## CsLa2Te3 (P-3m1)
DFT-PBEsol results
resistivity ρ at 300 K: 78 μΩ cm